| Crystal | Space group | Theory | Result |
|---|---|---|---|
| Ca2HfTiO6 | P21/c | r²SCAN | electronic permittivity 4.76; lowest optical vibration at Γ 95 cm⁻¹; highest vibration at Γ, with the longitudinal shift 802 cm⁻¹; mean frequency of the polar vibrations 169 cm⁻¹ |
| trilithium niobate | Pmn21 | r²SCAN | electronic permittivity 3.07; lowest optical vibration at Γ 116 cm⁻¹; highest vibration at Γ, with the longitudinal shift 867 cm⁻¹ |
| GaMg2CaN3 | Imm2 | r²SCAN | electronic permittivity 5.17; lowest optical vibration at Γ 159 cm⁻¹; highest vibration at Γ, with the longitudinal shift 734 cm⁻¹; mean frequency of the polar vibrations 278 cm⁻¹ |
| LaTiTaO6 | P312 | r²SCAN | electronic permittivity 4.54; lowest optical vibration at Γ -17 cm⁻¹; highest vibration at Γ, with the longitudinal shift 757 cm⁻¹ |
| Li4BN2Cl | P4/mmm | r²SCAN | electronic permittivity 2.84; lowest optical vibration 122 cm⁻¹; highest vibration at Γ, with the longitudinal shift 1810 cm⁻¹; polar coupling factor 1/ε∞ − 1/ε0 0.188 |
| smirnite (Bi2O5Te) | - | r²SCAN | electronic permittivity 5.16 |
| Po2O6C | Cmc21 | r²SCAN | electronic permittivity 4.65 |
| Na2SiAs2 | Ibam | r²SCAN | electronic permittivity 7.02 |
| TiLi2Cl6 | C2/m | r²SCAN | electronic permittivity 3.58 |
| MgNaBN2 | P4/nmm | r²SCAN | electronic permittivity 2.86; lowest optical vibration at Γ -29 cm⁻¹; highest vibration at Γ, with the longitudinal shift 1852 cm⁻¹ |
| NaAs4O6I | P6/mmm | r²SCAN | electronic permittivity 4.10 |
| lithium fluoroborate | I41/amd | r²SCAN | electronic permittivity 1.89; lowest optical vibration 62 cm⁻¹; highest vibration at Γ, with the longitudinal shift 1215 cm⁻¹; polar coupling factor 1/ε∞ − 1/ε0 0.474 |
| K2MgZrO4 | C2/m | r²SCAN | electronic permittivity 3.38; lowest optical vibration at Γ 117 cm⁻¹; highest vibration at Γ, with the longitudinal shift 656 cm⁻¹; lowest polar vibration 117 cm⁻¹; static birefringence 1.76 |
| monoclinic GeAs | C2/m | r²SCAN | electronic permittivity 13.12 |
| K2NaInF6 | Fm-3m | HSE | electronic permittivity 1.93; lowest optical vibration at Γ -79 cm⁻¹; highest vibration at Γ, with the longitudinal shift 528 cm⁻¹ |
| lithium cadmium vanadate | Cmcm | r²SCAN | electronic permittivity 3.82; lowest optical vibration at Γ 98 cm⁻¹; highest vibration at Γ, with the longitudinal shift 938 cm⁻¹ |